Simulation summary

r2SCAN+rVV10 gives the band of the antisymmetric Si-O stretch of OH bonded to Si (one mode per cell) at the reacting site before the step Si-O-H* + HfCl4 → Si-O-HfCl3* + HCl (earlier: SiCl4 binds at O-H and loses Cl as HCl, then H2O replaces the grafted group's Cl with OH, releasing HCl (three times)) on hydroxylated α-cristobalite SiO2(101) (single silanols, 4.9 OH/nm²) (in-plane cell area of 1.6 nm²) (remark: such values missed their lab check in r2SCAN+rVV10) a harmonic vibrational wavenumber ν̃ of 982 cm⁻¹ and a harmonic freq. (deuterated, H → D) of 988 cm⁻¹.